Simulation summary

BEEF-vdW gives a Bi-for-Ge substitution (site 3 of 6) in SnSi3CGe3 (space group Pm) (1 out of 12) a N(E) within ~0.4 eV of E_F of 0.106 states/eV per atom.